First-principles data

ZrFeIrIn (space group No. 216) by PBEsol (remark: without LO-TO splitting) → highest optical phonon frequency at Γ 210 cm⁻¹
La4Ga2Si3Ge3 (space group No. 5) by r2SCAN (remark: without LO-TO splitting) → highest optical phonon frequency at Γ 416 cm⁻¹